First-principles data

1. Ba$_2$FeAgO$_6$ (Fm-3m, cubic): DFT (r2SCAN) (remark: not the ground state; without LO-TO splitting) top zone-centre optical mode 546 cm-1
2. TaPt6Al (P4/mmm): MACE-MPA-0 (machine-learned potential) average volume per atom 15.4 Å3/atom